- cubic SrTiO3 (Pm-3m), Co on Sr's site: DD-RSH-CAM closest cobalt–oxygen distance, charge state -1 2.05 angstrom, Co dopant offset from the lattice site at q = -1 0.96 angstrom
- polar orthorhombic zirconia, cobalt at an interstitial site: HSE06 closest cobalt–oxygen distance, charge state -3 1.97 angstrom
- YAG (YAG), cobalt substituting for aluminum, 16a site, CN = 6 (O), d_avg = 1.92 Å: HSE06 closest cobalt–oxygen distance, charge state +1 1.87 angstrom, Co dopant offset from the lattice site at q = +1 0.00 angstrom, closest cobalt–oxygen distance, charge state -1 2.08 angstrom, Co dopant offset from the lattice site at q = -1 0.00 angstrom
- cubic Sc2O3 (Ia-3), Co on Sc's site, on the 8a site with 6 O neighbours at a mean 2.12 Å: HSE06 closest cobalt–oxygen distance, charge state +4 1.83 angstrom, Co dopant offset from the lattice site at q = +4 0.00 angstrom, closest cobalt–oxygen distance, charge state +3 1.83 angstrom, Co dopant offset from the lattice site at q = +3 0.00 angstrom, closest cobalt–oxygen distance, charge state +1 1.93 angstrom, Co dopant offset from the lattice site at q = +1 0.00 angstrom